First-principles data

## YbPb2P2 (R-3m)
r2SCAN+rVV10 results
P 3p orbital occupancy per atom: 3.7
occupied P 3p band center relative to the Fermi level: -3.42 eV